DFT results

Formula	Case	Method	Remark	Result
hydroxylated α-Al2O3(0001) with 15.3 bridging OH/nm²	reaction O-H* + O-SiH2(NEt2)* → (O)2SiH2* + HNEt2 (later ligand exchange; following O-H* + SiH2(NEt2)2 → O-SiH2(NEt2)* + HNEt2; the grafted Si is bonded to one O of the surface), 1.37 nm² cell	r2SCAN+rVV10	-	H-N distance at the transition state (a bond that the reaction forms) 1.50 Å; Si-O distance at the transition state (a bond that the reaction forms) 2.00 Å; O-H distance at the transition state (a bond that the reaction breaks) 1.10 Å; Si-N distance at the transition state (a bond that the reaction breaks) 1.91 Å; lower bound on the transition state's imaginary frequency 226 cm-1
clean (100) surface of TiN	reaction BuNH2 → C4H10N* + H* (by C-H scission, with the H going to the surface's N; BuNH2 = butylamine), 1.16 nm² cell	r2SCAN+rVV10	-	H-N distance at the transition state (a bond that the reaction forms) 1.20 Å; C-H distance at the transition state (a bond that the reaction breaks) 1.56 Å; lower bound on the transition state's imaginary frequency 871 cm-1
α-cristobalite SiO2(101) with 4.9 single silanols per nm²	reaction O-Zr(C5H5)(NMe2)2* + H → O-Zr(C5H5)(NMe2)* + HNMe2 (ligand's removal by a hydrogen atom; following O-H* + ZrCp(NMe2)3 → O-Zr(C5H5)(NMe2)2* + HNMe2; the grafted Zr is bonded to one O of the surface), 1.63 nm² cell	r2SCAN+rVV10	-	H-N distance at the transition state (a bond that the reaction forms) 1.44 Å; Zr-N distance at the transition state (a bond that the reaction breaks) 2.20 Å; lower bound on the transition state's imaginary frequency 1028 cm-1
amorphous Si3N4 with 4.3 NH2 and 4.3 NH per 100 Å² of surface	reaction N-H* + Hf(NMe2)4 → N-Hf(NMe2)3* + HNMe2 (Hf(NMe2)4 = tetrakis(dimethylamido)hafnium), 1.16 nm² cell	r2SCAN+rVV10	crowded by its periodic images; one patch of a glass that a learned potential made; the slab has a lower form	H-N distance at the transition state (a bond that the reaction forms) 1.27 Å; Hf-N distance at the transition state (a bond that the reaction forms) 2.56 Å; N-H distance at the transition state (a bond that the reaction breaks) 1.32 Å; Hf-N distance at the transition state (a bond that the reaction breaks) 2.33 Å; lower bound on the transition state's imaginary frequency 873 cm-1; zero-point correction to the transition-state energy (relative to the separated reactants) 0.06 eV